Calculated properties

When the (001) surface of SrCuO2 in Cmcm (8.0 Å film) is calculated with PBE, the surface energy is 0.70 J/m2.

When ordered SnSe0.5S1.5 in P-3m1, no. 164 is calculated with PBE+D3(BJ), the lattice constant a is 7.421 Å, the lattice constant c is 5.874 Å, the density is 4.891 g/cm³, the mean distance to the nearest neighbour is 2.612 Å and the mean spacing of the layers is 5.874 Å.

We ran PBEsol on a (111) slab of copper(I) oxide in Pn-3m, no. 224 (9.8-Å-thick slab) and found that its surface energy is 0.92 J/m2.

When a sheet of Hf2ZrSe4S2 is calculated with PBEsol, the energy of mixing from Hf2ZrSe6 and Hf2ZrS6 as such sheets is -0.457 meV/atom.

When In2Zn in I4/mcm, no. 140 is calculated with LDA, the density of states within about 0.4 eV of the Fermi level is 0.399 states/eV per atom.

We ran PBEsol on MoW2Si6 in C222, no. 21 and found that its lattice constant a is 4.576 Å, its lattice constant b is 7.933 Å, its lattice constant c is 6.594 Å, its density is 8.771 g/cm³, its mean distance to the nearest neighbour is 2.556 Å and its shortest distance between two atoms is 2.550 Å.

We ran WC on a (010) slab of iron tetraboride in Pnnm, no. 58 (10.5-Å-thick slab) and found that its density of states within about 0.2 eV of the Fermi level is 0.257 states/eV per atom.

When the (001) surface of rock-salt TiN in Fm-3m (16.8 Å film) is calculated with PBEsol, the mean distance to the nearest neighbour is 2.073 Å, the distance between the film's outermost nuclei is 14.86 Å and the shortest distance between two atoms is 1.983 Å.

When As replacing Si in cubic strontium disilicide (site fraction 1/16) is calculated with LDA (remark: doubtful: it includes the strain energy of another functional's geometry), the substitution energy is -0.09 eV.

When Hf2SSeTe2 in Cm, no. 8 is calculated with PBE+D3(BJ), the density of states within about 0.4 eV of the Fermi level is 0.198 states/eV per atom.

When Bi substituting for Sn in dolomite-type SrB2SnO6 in R-3 (1 in 4) is calculated with vdW-DF-cx, the net spin moment of the cell is 0.998 μB and the largest spin moment on one atom is 0.157 μB.

We ran LAK on the (110) surface of Pb3S2Se in I4/mmm (11.9 Å film) and found that its electron affinity is 2.80 eV.

When a freestanding sheet of Sn3HfSe8 in P-3m1, no. 164 (2L) is calculated with PBE+D3(BJ), the cleavage energy is 0.38 J/m2.

We ran PBEsol on a (001)-cut slab of titanium disilicide (thickness ~7 Å, Al replacing the outermost Si atoms) and found that its density of states within about 0.2 eV of the Fermi level is 0.852 states/eV per atom.

When C replacing N (next to 2 Al and 2 Ga) in ordered Ga0.2Al0.8N in Imm2, no. 44 (10% C-doped) is calculated with PBE+D3(BJ) (remark: doubtful), the net spin moment of the cell is 0.499 μB and the largest spin moment on one atom is 0.247 μB.

When a freestanding sheet of ordered HfS0.5Se1.5 in Pm, no. 6 (2L) is calculated with r2SCAN+rVV10, the electron effective mass is 0.38 m_e.